## HfSSe (space group P3m1)
PET-OMat-S+D3(BJ) (machine-learned potential) results
K_0: 41 GPa

## tantalum arsenide (space group I41md, no. 109)
DFT (PBEsol) results
K_0: 191 GPa

## As2 In3 P1 (space group P3m1, no. 156)
PET-MAD-S 1.6 (machine-learned potential) results
K_0: 59 GPa

## C2 Si1 W1 (space group P-4m2, no. 115)
DFT (PBEsol) results
K_0: 223 GPa

## Pb3 Se1 Sn1 Te3 (space group P4/mmm, no. 123)
DFT (PBEsol) results
K_0: 48 GPa

## infinite-layer SrCuO2 (space group P4/mmm)
CHGNet 0.3.0 (machine-learned potential) results
K_0: 105 GPa

## Hf1 O6 Pb2 Ti1 (space group P4mm, no. 99)
DFT (PBE) results
remark: doubtful
K_0: 100 GPa

## Mg6 S2 Se3 Te1 (space group P3m1, no. 156)
PET-MAD-S 1.6 (machine-learned potential) results
K_0: 48 GPa